Computed values

Calculations on NpY₃Rb₄S₈ (R3̄m, rhombohedral) with r2SCAN+rVV10 yield a formation energy of -2.12 eV per atom. With r2SCAN meta-GGA, we obtain for Pd₄CoSc₅ (P4/mmm, tetragonal) a formation energy of -0.79 eV per atom. With r2SCAN+rVV10, we obtain for Eu₂NaSe₃ (Immm, orthorhombic) a formation energy of -2.01 eV per atom. Calculations on BiK₂O₃ (C2/m, monoclinic) with r2SCAN meta-GGA yield a formation energy of -1.41 eV per atom. Calculations on La2MgFe2 (Cmmm) with r2SCAN meta-GGA yield a formation energy of 0.14 eV per atom. With r2SCAN meta-GGA, we obtain for Ru₁₈Fe₂Ti₉B₈ (P4/mbm, tetragonal) a formation energy of -0.60 eV per atom. Calculations on Al₂MgI₈ (C2/m, monoclinic) with r2SCAN+rVV10 yield a formation energy of -0.87 eV per atom. Calculations on Sn₂RhLa₃ (Pnma, orthorhombic) with r2SCAN meta-GGA yield a formation energy of -0.92 eV per atom.